Calculated properties

AM05 predicts that WAu2Ni2 (C2/m) (remark: doubtful: it includes the strain energy of another functional's geometry) has a formation energy per atom of 0.13 eV atom⁻¹.
AM05 gives BaPdP (P63/mmc) a formation energy per atom of -0.95 eV atom⁻¹.
r2SCAN predicts that CoNi4Ru2Al4 (P3m1) (remark: doubtful: it includes the strain energy of another functional's geometry) has a formation energy per atom of -0.31 eV atom⁻¹.
PBEsol gives Na2InH5 (P4/mmm) a formation energy per atom of 0.09 eV atom⁻¹.
MACE-MPA-0 (machine-learned potential) predicts that YSeS (Cm) has a formation energy per atom of -1.61 eV atom⁻¹.
MACE-MPA-0 (machine-learned potential) predicts that GaAl2BP4 (Imm2) has a formation energy per atom of -0.10 eV atom⁻¹.
LDA predicts that Mo3ReS6Te2 (Cm) (remark: doubtful: it includes the strain energy of another functional's geometry) has a formation energy per atom of -0.86 eV atom⁻¹.
LDA predicts that BaCa3S4 (Cmmm) (remark: doubtful: it includes the strain energy of another functional's geometry) has a formation energy per atom of -2.24 eV atom⁻¹.
rVV10 predicts that C4Cl2F6Te (C2/c) has a formation energy per atom of -0.87 eV atom⁻¹.
LDA gives SnSeHBr (R3m) a formation energy per atom of -0.08 eV atom⁻¹.
WC gives V2MoO8 (Cmm2) (remark: doubtful: it includes the strain energy of another functional's geometry) a formation energy per atom of -2.16 eV atom⁻¹.
MACE-MPA-0 (machine-learned potential) predicts that RuCu3Al4 (P4/mmm) has a formation energy per atom of -0.35 eV atom⁻¹.
SCAN predicts that magnesium indium oxide (Cmce) has a formation energy per atom of -2.05 eV atom⁻¹.
LDA predicts that Pb2CdBr6 (P-31m) (remark: doubtful: it includes the strain energy of another functional's geometry) has a formation energy per atom of -1.12 eV atom⁻¹.
MACE-MPA-0+D3(BJ) (machine-learned potential) predicts that ScAuP2Se6 (P-31c) has a formation energy per atom of -0.48 eV atom⁻¹.
PBEsol predicts that Mg4HgSe5 (I4/mmm) has a formation energy per atom of -1.01 eV atom⁻¹.